First-principles data

r²SCAN+D3(BJ) run on WTi2S2Se4 (space group P3m1), -2% biaxial strain in the (0001) plane finished: perpendicular strain ε_⊥ along the (0001) normal = 0.611 %
r2SCAN meta-GGA run on 15R-ZnS, +1.5% biaxial strain in the (0001) plane finished: perpendicular strain ε_⊥ along the (0001) normal = -0.852 %
r²SCAN+rVV10 run on CrP2Se6 (space group R3), -1.5% biaxial strain in the (0001) plane finished: perpendicular strain ε_⊥ along the (0001) normal = 0.730 %
r2SCAN meta-GGA run on ordered SnS0.4Se0.2Te0.4 (space group R-3m), +1.6% biaxial strain in the (0001) plane finished: perpendicular strain ε_⊥ along the (0001) normal = -1.608 %